Calculated properties

Crystal; Space group; Case; Method; Electron deformation potential [eV]
AcAs; Fm-3m; temperature: 300, bands: hse06, carriers: electrons, doping: 19; strained cells' levels (r2SCAN, without spin-orbit coupling); 4.6
RhAsSe; P213, #198; temperature: 600, bands: hse06, carriers: electrons, doping: 19; strained cells' levels (r2SCAN, without spin-orbit coupling); 4.1